Computed values

ωB97X-D3(BJ) gives an intermediate of the gas-phase ligand exchange ScCp2Cl + Al(CH3)3 → Sc(CH3)CpCl + Al(CH3)2Cp (singlet state, old and new bonds both present) an Al–C distance (bond formed in the reaction) of 2.31 Å and a MBO(Al–C) for the bond formed during the reaction of 0.36.

RPBE//r²SCAN+rVV10 predicts that the reaction O-H* + MoO2Cl2 → O-MoO2Cl* + HCl (first ligand exchange) on monoclinic ZrO2(-111) bearing 2.3 terminal OH, 2.3 bridging OH and 2.3 H2O per nm² (hydroxylated) (periodic cell with a 1.33 nm² cross section) (remark: r2SCAN+rVV10 missed its lab check on barriers; other bonds change too; the saddle covers only part of the step; the saddle may be that of another motion) has an activation barrier, largest rise from a minimum to a saddle of 0.54 eV, an energy of the activated complex with the isolated reactants taken as zero of 0.33 eV, a reverse energy barrier, maximum climb from a local minimum to a saddle point of 0.66 eV and an effective barrier with desorption included (largest climb from any state to a later one along the reaction path) of 0.54 eV.

r²SCAN on r²SCAN+rVV10 geometries predicts that an F atom (bonded to Si of the surface; F-surface Si 1.59 Å) of reacted ClF3 (split into Cl (on Si) and 3 × F (on Si)) on Si0.5Ge0.5(100), with OH on each dimer's Si and H on its Ge, on alternate sides of the row (coverage 0.82 per nm²) (remark: one random arrangement of the alloy; other products may be lower) has a ground-state QTAIM charge of F of -0.85 e, a Bader charge on F in the core-hole state, including the charge of the hole of -0.04 e and a Bader electrons gained by the adsorbate upon core-hole creation (overestimates the charge transfer) of 0.15.

DFT (r2SCAN) gives an In atom (with a share of the trapped electrons; neighbours O at 2.09, 2.23, 2.31 and 2.49 Å; nearest metal Ga at 3.34 Å; 3.39 Å from the defect) at interstitial H (charge -1; as a hydroxyl; nearest metals Ga at 2.6 Å, In at 2.7 Å, In at 2.7 Å, In at 2.8 Å and Ga at 3.0 Å) in In-Ga-O in the amorphous phase (In:Ga at. ratio 2:1) (remark: a learned potential made the glass; it may ionize in a larger cell; metals trap two of the electrons, and in HSE06 such forms are almost never as stable as charge +1) a change in s-orbital occupation in the atomic sphere relative to the same atom in the defect-free structure of 0.20.

HISS predicts that the complex formed by carbon substituting for oxygen and lanthanum substituting for hafnium in baddeleyite-type HfO2 (O site surrounded by 3 Hf atoms averaging 2.08 Å away, m_tot(q = +1) = 2 μB, m_tot(q = 0) = 1 μB, q = 0 not in its ground-state configuration) (remark: it has rearranged away from the named sites; one charge is never the lowest (negative U); such values missed their lab check) has a photoluminescence linewidth at 0 K for recombination of a conduction-band electron with the defect in charge state +1 of 0.47 eV.

r²SCAN+rVV10 predicts that a Cl atom (bonded to Si; accepting an H bond from O) of intact adsorbed SiHCl3 on (0001)-oriented wurtzite-phase ZnO, surface-hydroxylated to 5.6 bridging OH groups/nm² (adsorbate coverage of 0.92 per nm²) (remark: the slab has an unscreened polarization field; at best metastable, as a reacted form is lower; a bond of the surface opens) has a bond distance R(Cl–Si) of 2.19 Å, a H···A distance as acceptor A in O–H···A of 2.28 Å and a vertical position with respect to the top non-H surface atom prior to adsorption of 3.0 Å.

r²SCAN molecular dynamics gives the F primary knock-on atom (PKA) in AlF3 (α-AlF3 structure, struck atom bonded to 2 Al, 176-atom cell, T = 0 K, recoil along [0.86 0.14 -1 0.32] (four-index hexagonal axes), 29° off the nearest bond vector, passing 0.9 Å from the Al atom 1.6 Å ahead, one 29.7 eV recoil run) a number of aluminum vacancies remaining of 0.00, a number of fluorine vacancies remaining of 1, a final N_int + N_off-site + N_antisite of 1, a N_repl (same-species replacements) of 1 and a final distance of the primary recoil atom from its original lattice site of 4.8 Å.

LC-ωPBE-D3(BJ)/SMD//B3LYP-D4 predicts that Si–N bond scission by aqueous HF/HCl in the SiN_x model cluster Si(NHSiH3)(NH2)2-NHSiH3 (associative mechanism, 3 additional explicit waters, preformed etchant complex at 1 mol/L) (remark: this method missed its lab check; the change with temperature is unreliable; probably overstates the barrier, as another protonated group would leave first; ωB97M-V's Si-N barriers are far below those from measured etch rates) has a base-10 logarithm of the per-bond Eyring rate in s⁻¹ at 80 °C and a pre-associated etchant concentration of 1 mol L⁻¹ of 5.7.

r²SCAN+rVV10 gives the etch step (*O)SiF3 + PF3(g) → *OPF2 + SiF4(g) (PF3 breaking the last Si-O back bond; once the site has reacted with 1 HF) on (0001)-oriented α-quartz (SiO2) with 9.7 × 10¹⁴ geminal surface hydroxyls per cm² (periodic slab with a lateral area of 1.44 nm²) a length of the new oxygen–phosphorus bond in the reaction product of 1.58 Å.

ωB97M-V//ωB97X-D3(BJ) predicts that gaseous Zr(OMe)2(OSiMe3) (name: dimethoxo(trimethylsiloxo)zirconium) (remark: not checked against measurements) has an adiabatic EA of 0.38 eV.

r²SCAN on r²SCAN+rVV10 geometries gives a Cl atom (bonded to Al, and to Co of the surface; one of 3 alike) of intact adsorbed AlCl3 on clean (0001) surface of cobalt (adsorbate coverage of 1.19 per nm²) (remark: at best metastable, as a reacted form is lower) a ground-state QTAIM charge of Cl of -0.76 e, a Bader charge on Cl in the core-hole state, including the charge of the hole of -0.08 e and a Bader electrons gained by the adsorbate upon core-hole creation (overestimates the charge transfer) of 0.48.

optB88-vdW//rev-vdW-DF2 gives the reaction Ru(Me-amd)2(CO)2* → Ru(Me-amd)2(CO)* + CO* on Ru(10-15) precovered with 5.9 NH per nm² (1.69 nm² cell, Me-amd: N,N'-dimethylacetamidinate) (remark: the same calculation in rev-vdW-DF2 missed its lab check on clean surfaces' barriers; the layer rearranges into a higher form than its reference, and a lower one may exist; the search may have missed a lower arrangement of the layer) an intrinsic activation energy of the surface step, from the adsorbed reactant of 0.35 eV and a TS energy shift, covered minus clean surface, gas-referenced of 2.57 eV.

RPBE gives In at a Σ = 7 (321)[-111] symmetric tilt boundary in BCC Mo (areal solute density 1/0.93 nm⁻²) (remark: the same calculation in r2SCAN missed its lab check) a segregation energy at the most stable site, relative to a substitutional site in bulk Mo (negative = favorable segregation) of -0.94 eV.

hybrid DFT (HSE06) predicts that a-In-Ga-Zn-O (In:Ga:Zn = 1:3:6) containing an O_i defect (at a site where it relaxes in charge state 0 to a peroxide ion, with O–Zn bonds of 1.92, 1.95 and 2.24 Å on one O and 1.98 and 2.10 Å on the other) (remark: a learned potential made the glass; not checked against measurements, and a related check on crystals missed; one site in one model; includes a lasting rearrangement of the glass) has a (0/2-) defect level above the top of the valence band of 1.43 eV.

ωB97X-D3(BJ) gives the gas-phase oxidative addition Ru(cod)(CO)2 + CH3CH2I → Ru(C2H5)(cod)I(CO)2 (cod: 1,5-cyclooctadiene) a Hirshfeld charge at the Ru center of the product of 0.32 e.

r²SCAN on r²SCAN+rVV10 geometries gives a Pca2_1 ZrO2 (001) slab in vacuum (6 cation layers) (polar direction [001], 1×2 periodicity, 2 each of OH⁻/H⁺ adsorbed on the positive/negative surface, 1 Zr-site Ba and 1 V_O, all per 53 Å² cell, dopants in the film's center) (remark: not checked against measurements) a solution energy per barium atom from rock-salt BaO, releasing monoclinic ZrO2 of 0.408 eV per Ba.